With one-shot HSE06 on r2SCAN+rVV10 orbitals and geometries, we obtain for a T-phase (P42/nmc) HfO$_{2}$ (101) film with 6 layers of metal ions and vacuum on both sides (indexed on a 3.6 × 3.6 × 5.2 Å cell, with 2 H2O taken up on each face, doped with 1 La for Hf and 1 interstitial H per 45 Å² cell, dopants in the second cation layer at the face with the lower vacuum level before doping) (remark: not checked against measurements; the doped film is only metastable) a solution energy E$_{sol}$ referenced to h-La$_{2}$O$_{3}$, H$_{2}$O and m-HfO$_{2}$ of -0.339 eV per La. Calculations on a free-standing (101) film of 6 cation layers cut from tetragonal (P42/nmc) Hf0.5Zr0.5O2 (indexed on a 3.6 × 3.6 × 5.2 Å cell, Hf and Zr in alternate planes, bare, doped with 1 La for Hf and 1 F for O per 45 Å² cell, dopants in the middle layers) with PBEsol on r2SCAN+rVV10 geometries (remark: not checked against measurements; the doped film is only metastable) yield a lanthanum dissolution energy (hexagonal La$_{2}$O$_{3}$ + HF in, monoclinic HfO$_{2}$ + H$_{2}$O out) of -0.807 eV per La and an unsigned change in vacuum-level step relative to the undoped film of 0.18 eV. With LDA on r2SCAN+rVV10 geometries, we obtain for a free-standing (10-10) film of 6 cation layers cut from wurtzite (P63mc) AlN (3×2 cell, bare, doped with 1 La for Al per 92 Å² cell, dopants in the middle layers) (remark: not checked against measurements) a solution energy (taking up rock-salt LaN and giving off wurtzite AlN) of 2.563 eV per La and an unsigned change in vacuum-level step relative to the undoped film of 0.11 eV. With one-shot HSE06 on r2SCAN+rVV10 orbitals and geometries, we obtain for a freestanding (001)-oriented ZrO$_{2}$ thin film 6 cation layers thick, cut from the ferroelectric orthorhombic Pca2_1 phase (polarization along c, 1×2 surface cell, positive and negative polar surfaces bearing 2 OH⁻ and 2 H⁺ respectively, La-doped (2 on Zr sites, with 1 O vacancy, per 53 Å² cell), dopants in the surface cation layer on the negative side) (remark: not checked against measurements) a dopant solution energy (source: hexagonal La$_{2}$O$_{3}$, sink: monoclinic ZrO$_{2}$) of -0.788 eV per La. Calculations on a free-standing (101) film of 6 cation layers cut from anatase (I41/amd) TiO2 (2×1 cell, bare, doped with 1 La for Ti and 1 F for O per 39 Å² cell, dopants in the outermost cation layer) with PBEsol on r2SCAN+rVV10 geometries (remark: not checked against measurements) yield a solution energy (taking up hexagonal La2O3 and HF and giving off rutile TiO2 and H2O) of -0.689 eV per La and an E$_{vac}$ offset change vs. undoped film (dopant-side face − far face) of -1.93 eV.